formula & space group & system & functional & remark & result \\
\hline
GaTa4Se8 & F-43m & (100) surface & RPBE & - & adsorption energy of H by RPBE 0.32 eV \\
cubic MnNi7(111) slab & Fm-3m & - & RPBE & - & adsorption energy of H by RPBE -0.46 eV; adsorption energy of O by RPBE -0.04 eV; adsorption energy of H less that of O by RPBE -0.42 eV \\
AcNbO4 & I41/a & (001) surface & RPBE & - & adsorption energy of H by RPBE 1.52 eV \\
monoclinic Mn3Pt7(510) slab & C2/m & - & RPBE & - & adsorption energy of H by RPBE -0.367 eV; adsorption energy of CO by RPBE -1.39 eV; adsorption energy of H less that of CO by RPBE 1.02 eV \\
orthorhombic Zr2Al3 & Fdd2 & - & RPBE & −0.95 eV and −0.60 eV on other faces & adsorption energy of H by RPBE -0.93 eV \\
SrMg9Cu3 & C2/m & (010) surface & RPBE & - & adsorption energy of H by RPBE -0.21 eV \\
orthorhombic Lu3SiC(011) slab & Cmcm & - & RPBE & - & adsorption energy of H by RPBE -1.04 eV \\
hexagonal CeRh3B2(10-11) slab & P6/mmm & - & RPBE & - & adsorption energy of H by RPBE -0.93 eV; adsorption energy of CO by RPBE -1.799 eV; adsorption energy of H less that of CO by RPBE 0.86 eV \\
cubic ScZr3N4(100) slab & Pm-3m & - & RPBE & - & adsorption energy of H by RPBE -0.11 eV; adsorption energy of N by RPBE 0.78 eV; adsorption energy of H less that of N by RPBE -0.888 eV \\
hexagonal UIrAl(11-21) slab & P-62m & - & RPBE & - & adsorption energy of H by RPBE -0.30 eV; adsorption energy of CO by RPBE -1.516 eV; adsorption energy of H less that of CO by RPBE 1.21 eV \\
orthorhombic Nb5B6(010) slab & Cmmm & - & RPBE & - & adsorption energy of H by RPBE -0.84 eV \\
cubic GaNb4S8(110) slab & F-43m & slab: large & RPBE & - & adsorption energy of H by RPBE 0.08 eV \\
hexagonal Nd2Ni12P7 & P-6 & - & RPBE & - & adsorption energy of H by RPBE -0.59 eV; adsorption energy of S by RPBE -1.75 eV; adsorption energy of H less that of S by RPBE 1.16 eV \\
cubic ScNi4Au(111) slab & F-43m & - & RPBE & - & adsorption energy of H by RPBE -0.62 eV; adsorption energy of O by RPBE -0.42 eV; adsorption energy of H less that of O by RPBE -0.20 eV \\
monoclinic Pd4AgGa(101) slab & C2/m & - & RPBE & - & adsorption energy of H by RPBE -0.41 eV; adsorption energy of CO by RPBE -1.45 eV; adsorption energy of H less that of CO by RPBE 1.04 eV \\
trigonal Nd3MgIn2 & P-3m1 & - & RPBE & - & adsorption energy of H by RPBE -0.80 eV \\